DFT results

orthorhombic BeCdSe2 (space group Pmc2_1, #26) was studied in PBEsol, where its incompressibility equals 63 GPa.
Within PET-OMat-S (machine-learned potential), RuIr2Cu (space group P4/mmm) is found to have a Voigt–Reuss–Hill shear modulus of 140.6 GPa, a Young's modulus E in the Hill approximation of 356.4 GPa, an elastic stiffness coefficient c11 of 514.1 GPa, an elastic stiffness coefficient c12 of 119.0 GPa, an elastic stiffness coefficient c13 of 186.5 GPa and an elastic stiffness coefficient c33 of 320.6 GPa.
tetragonal RhAu (space group I4_1/amd, #141) was studied in HSE06, where its wavenumber of the lowest-lying optical phonon at the Brillouin zone centre (negative if imaginary) equals 123.0 cm^-1.
Within r²SCAN+rVV10, trigonal HfTiSSe3 (space group P3m1, #156) (at a pressure of 1.5 GPa) is found to have a density of states within about 0.2 eV of the Fermi energy of 0.111 states/eV per atom.
Within PBEsol, tetragonal BaZn2GeAl (space group I4mm, #107) is found to have a formation enthalpy of -0.34 eV/atom.
Within BEEF-vdW, orthorhombic MgScPt (space group Cmcm, #63) (biaxially strained by -4.5% in the (001) plane) is found to have a density of states within about 0.2 eV of the Fermi energy of 0.666 states/eV per atom, an E_strain of 41.13 meV per atom and a half-trace of the in-plane stress tensor (compression negative) of -7.865 GPa.
Within PBEsol, cubic Y6SnSiC2 (space group Fm-3m, #225) is found to have an incompressibility of 90 GPa.
CdCuOS (space group P4/nmm) (+0.75% biaxial strain in the (100) plane) was studied in r2SCAN, where its computed Eg equals 0.00 eV.